{"formula": "gaseous AsBr3", "case": "name: arsenic tribromide", "xc": "ωB97M-V without VV10//ωB97X-D3(BJ)", "remark": "not checked against measurements", "electronic contribution to the mean static polarizability [Å^3]": 14.8}